A surface Zn atom (bonded to 5 O; 1.2 Å below the adsorbate-free surface's top heavy atom; one of 2 alike) beside the adsorbed product of the step O-H* + O-InMe2* → (O)2InMe* + CH4 (earlier: InMe3 binds at O-H and loses Me as CH4) on hydroxylated wurtzite ZnO(0001) surface with 5.6 OH per nm² in bridge sites (coverage 0.92 per nm²) was studied in r²SCAN on r²SCAN+rVV10 geometries (remark: the slab has an unscreened polarization field; the product may have lower forms), where its Bader charge on Zn in the ground state equals 1.30 e, its final-state partial charge on Zn from Bader analysis, including the charge of the core hole equals 1.88 e and its spread of initial-state Zn 2p3/2 binding-energy shifts over like sites (maximum minus minimum) equals 0.12 eV.